First-principles data

1. rock salt Al0.83Sc0.17N with Y on 16.7% of the cation sites, stress-free, one quasi-random Al32Sc8Y8N48 cell: DFT-PBEsol (remark: the same calculation in r2SCAN+rVV10 missed its lab check) energy relative to the wurtzite phase 126.1 meV per formula unit
2. GaN held in the flat h-BN-type structure with 25% cation substitution by scandium arranged as complete [0001] columns, fully relaxed Ga36Sc12N48 supercell: DFT (LDA) (remark: not checked against measurements) energy relative to the wurtzite phase 262.0 meV per formula unit
3. layered hexagonal Al0.75Sc0.25N doped with 33.3 cat% Ga, held flat, zero external stress, random alloy modelled by one Al20Ga16Sc12N48 SQS: DFT (LDA) (remark: not checked against measurements) energy relative to the wurtzite phase 169.0 meV per formula unit
4. layered hexagonal (held flat) GaN with Sc on 16.7% of the cation sites, stress-free, one quasi-random Ga40Sc8N48 cell: HSE06 on r2SCAN+rVV10 geometries (remark: not checked against measurements) energy relative to the wurtzite phase 342.0 meV per formula unit
5. scandium-doped AlN, rocksalt phase, doping level 20.8% of cation sites, zero external stress, random alloy modelled by one Al38Sc10N48 SQS: DFT-PBEsol (remark: the same calculation in r2SCAN+rVV10 missed its lab check) energy relative to the wurtzite phase 94.3 meV per formula unit
6. beryllium-doped Zn0.67Mg0.33O, rocksalt phase, doping level 8.33% of cation sites, zero external stress, random alloy modelled by one Zn28Mg16Be4O48 SQS: DFT-PBEsol (remark: the same calculation in r2SCAN+rVV10 missed its lab check) energy relative to the wurtzite phase 119.7 meV per formula unit
7. zinc blende Al0.75Sc0.25N with Be on 4.17% of the cation sites and O on 4.17% of the anion sites, stress-free, one quasi-random Al34Sc12Be2N46O2 cell: DFT (LDA) (remark: not checked against measurements) energy relative to the wurtzite phase 96.5 meV per formula unit
8. B1-phase AlN with Ca occupying 4.17% and Si occupying 4.17% of cation sites, zero external stress, random alloy modelled by one Al44Ca2Si2N48 SQS: DFT-r2SCAN (remark: the same calculation in r2SCAN+rVV10 missed its lab check) energy relative to the wurtzite phase 392.0 meV per formula unit
9. zinc blende Al0.67Sc0.33N with In on 4.17% of the cation sites, stress-free, one quasi-random Al30Sc16In2N48 cell: DFT-PBEsol (remark: not checked against measurements) energy relative to the wurtzite phase 94.7 meV per formula unit
10. layered hexagonal AlN doped with 50 cat% Cr, held flat, zero external stress, random alloy modelled by one Al24Cr24N48 SQS: DFT-r2SCAN (remark: not checked against measurements; an electronic state is unsure; a structure has almost no gap, so the k-mesh may be too coarse; sensitive to the k-mesh or electronic state) energy relative to the wurtzite phase -8.9 meV per formula unit
11. zinc blende Al0.67Sc0.33N with Gd on 2.08% of the cation sites, stress-free, one quasi-random Al31Sc16GdN48 cell: DFT (LDA) (remark: not checked against measurements) energy relative to the wurtzite phase 112.7 meV per formula unit
12. indium-doped AlN, rocksalt phase, doping level 16.7% of cation sites, zero external stress, random alloy modelled by one Al40In8N48 SQS: DFT-PBEsol (remark: the same calculation in r2SCAN+rVV10 missed its lab check) energy relative to the wurtzite phase 372.6 meV per formula unit
13. yttrium-doped Al0.75Sc0.25N, rocksalt phase, doping level 12.5% of cation sites, zero external stress, random alloy modelled by one Al30Sc12Y6N48 SQS: DFT (LDA) (remark: the same calculation in r2SCAN+rVV10 missed its lab check) energy relative to the wurtzite phase 85.5 meV per formula unit
14. layered hexagonal AlN doped with 33.3 cat% Er, held flat, zero external stress, random alloy modelled by one Al32Er16N48 SQS: DFT-PBEsol (remark: not checked against measurements) energy relative to the wurtzite phase 162.5 meV per formula unit
15. rock salt Al0.67Sc0.33N with Ti on 12.5% of the cation sites and compensating vacancies on 4.17% of the cation sites, stress-free, one quasi-random Al24Sc16Ti6N48 cell: HSE06 on r2SCAN+rVV10 geometries (remark: the same calculation in r2SCAN+rVV10 missed its lab check) energy relative to the wurtzite phase 18.7 meV per formula unit
16. rock salt AlN with B on 20.8% of the cation sites, stress-free, one quasi-random Al38B10N48 cell: HSE06 on r2SCAN+rVV10 geometries (remark: the same calculation in r2SCAN+rVV10 missed its lab check) energy relative to the wurtzite phase 455.5 meV per formula unit
17. zinc blende GaN with Y on 50% of the cation sites, stress-free, one quasi-random Ga24Y24N48 cell: DFT (LDA) (remark: not checked against measurements) energy relative to the wurtzite phase 129.0 meV per formula unit
18. boron-doped zinc blende AlN, 6.25 at.% on the cation sublattice, zero external stress, random alloy modelled by one Al45B3N48 SQS: HSE06 on r2SCAN+rVV10 geometries (remark: not checked against measurements) energy relative to the wurtzite phase 49.5 meV per formula unit
19. indium-doped Al0.75Sc0.25N, rocksalt phase, doping level 8.33% of cation sites, zero external stress, random alloy modelled by one Al32Sc12In4N48 SQS: r2SCAN+rVV10 (remark: this method missed its lab check) energy relative to the wurtzite phase 214.6 meV per formula unit
20. layered hexagonal (held flat) AlN with Ca on 12.5% of the cation sites and Si on 12.5% of the cation sites, stress-free, one quasi-random Al36Ca6Si6N48 cell: HSE06 on r2SCAN+rVV10 geometries (remark: not checked against measurements) energy relative to the wurtzite phase 271.5 meV per formula unit
21. rock salt AlN with Zn on 25% of the cation sites and Hf on 25% of the cation sites, stress-free, one quasi-random Al24Zn12Hf12N48 cell: r2SCAN+rVV10 (remark: this method missed its lab check) energy relative to the wurtzite phase 185.6 meV per formula unit
22. vacancy-compensated Ge-doped rocksalt AlN (Ge on 12.5% and vacancies on 4.17% of all cation sites), zero external stress, random alloy modelled by one Al40Ge6N48 SQS: r2SCAN+rVV10 (remark: this method missed its lab check) energy relative to the wurtzite phase 335.9 meV per formula unit
23. rock salt AlN, no applied stress or strain: r2SCAN+rVV10 (remark: this method missed its lab check) energy relative to the wurtzite phase 300.9 meV per formula unit
24. GaN in the flat-layer P6_3/mmc-type hexagonal structure (planarity imposed), with Zn on 25% and Si on 25% of cation sites, zero external stress, random alloy modelled by one Ga24Zn12Si12N48 SQS: DFT-r2SCAN (remark: not checked against measurements) energy relative to the wurtzite phase 500.8 meV per formula unit
25. indium-doped zinc blende AlN, 16.7 at.% on the cation sublattice, zero external stress, random alloy modelled by one Al40In8N48 SQS: DFT (LDA) (remark: not checked against measurements) energy relative to the wurtzite phase 29.2 meV per formula unit
26. gallium-doped Al0.83Sc0.17N, rocksalt phase, doping level 33.3% of cation sites, zero external stress, random alloy modelled by one Al24Ga16Sc8N48 SQS: DFT-PBEsol (remark: the same calculation in r2SCAN+rVV10 missed its lab check) energy relative to the wurtzite phase 320.2 meV per formula unit
27. zincblende GaN with 8.33% of the cations replaced by Be and 8.33% of the anions by O, zero external stress, random alloy modelled by one Ga44Be4N44O4 SQS: r2SCAN+rVV10 (remark: not checked against measurements) energy relative to the wurtzite phase 7.2 meV per formula unit
28. layered hexagonal GaN doped with 16.7 cat% Dy, held flat, zero external stress, random alloy modelled by one Ga40Dy8N48 SQS: HSE06 on r2SCAN+rVV10 geometries (remark: not checked against measurements) energy relative to the wurtzite phase 369.6 meV per formula unit
29. lutetium-doped GaN, rocksalt phase, doping level 4.17% of cation sites, zero external stress, random alloy modelled by one Ga46Lu2N48 SQS: DFT-PBEsol (remark: the same calculation in r2SCAN+rVV10 missed its lab check) energy relative to the wurtzite phase 786.2 meV per formula unit
30. layered hexagonal (held flat) Al0.67Sc0.33N with compensating vacancies on 4.17% of the cation sites and compensating vacancies on 4.17% of the N sites, zero external stress, random alloy modelled by one Al30Sc16N46 SQS: r2SCAN+rVV10 (remark: not checked against measurements) energy relative to the wurtzite phase 48.3 meV per formula unit
31. vacancy-compensated Ge-doped zinc-blende AlN (Ge on 18.8% and vacancies on 6.25% of cation sites), zero external stress, random alloy modelled by one Al36Ge9N48 SQS: DFT-PBEsol (remark: not checked against measurements) energy relative to the wurtzite phase 53.0 meV per formula unit
32. B1-phase Al0.67Sc0.33N with Ca occupying 4.17% and Si occupying 4.17% of cation sites, zero external stress, random alloy modelled by one Al28Sc16Si2Ca2N48 SQS: DFT (LDA) (remark: the same calculation in r2SCAN+rVV10 missed its lab check) energy relative to the wurtzite phase 39.0 meV per formula unit